Computed values

Formula  Symmetry  lab value  Method  Result
HfS3  P21/m  density 5.7 g/cm³  r²SCAN+rVV10  density 5.58 g/cc; energy relative to competing phases -39 meV atom⁻¹; crystal binding energy relative to isolated atoms 5.37 eV/atom
AlY₃C  Pm3̄m  -  r2SCAN  density 4.35 g/cc; energy relative to competing phases -92 meV atom⁻¹; crystal binding energy relative to isolated atoms 5.25 eV/atom; total DOS at the Fermi energy 0.09 per eV per atom
MoLuSi  Pnma  -  r2SCAN  density 9.20 g/cc; energy relative to competing phases -13 meV atom⁻¹; crystal binding energy relative to isolated atoms 5.49 eV/atom; total DOS at the Fermi energy 0.49 per eV per atom
Sn₇Ir₃  Im3̄m  -  r2SCAN  density 11.16 g/cc; energy relative to competing phases 23 meV atom⁻¹; crystal binding energy relative to isolated atoms 4.67 eV/atom; total DOS at the Fermi energy 0.09 per eV per atom
double perovskite NbScBa₂O₆  Fm3̄m  -  r2SCAN  density 6.04 g/cc; energy relative to competing phases -88 meV atom⁻¹; crystal binding energy relative to isolated atoms 6.58 eV/atom
vaterite-type erbium orthoborate  C2/c  -  HSE06  density 7.10 g/cc; energy relative to competing phases -71 meV atom⁻¹
B2 AuSc  -  -  r2SCAN  density 10.37 g/cc; energy relative to competing phases -51 meV atom⁻¹; crystal binding energy relative to isolated atoms 4.58 eV/atom; total DOS at the Fermi energy 0.59 per eV per atom
Cr3Si-type trimolybdenum silicide  -  density 8.97 g/cm³ (A15, from lattice constants, X-ray)  r2SCAN  density 8.97 g/cc; energy relative to competing phases -60 meV atom⁻¹; total DOS at the Fermi energy 0.44 per eV per atom